Computed values

orthorhombic tantalum(V) nitride, Ta-site W, 8f site at (0, 0.13, 0.56)
functional: r2SCAN with HSE06 band edges
charge-state transition level (+/0) referenced to the VBM: 2.16 eV
charge-state transition level (+/0) under the CBM: 0.07 eV

SrEuAu2Sb2 in #164, Mössbauer hyperfine parameters of 197Au
functional: r2SCAN+rVV10
quadrupole splitting (QS) at the Au site: 3.90 mm/s
Vzz(Au): 36.8 ×10²¹ V/m²
EFG asymmetry parameter η at the Au site: 0.00

Al0.4375In0.5625P/AlP0.125As0.875 on GaAs(110)
functional: HSE06 + SOC
conduction-band edge of the second layer above that of the first layer: -0.103 eV

BaAuScTe3 in #12
functional: r2SCAN+rVV10
magnitude of the Au quadrupole coupling constant: 105 MHz
frequency of the uppermost Au NQR line: 54.7 MHz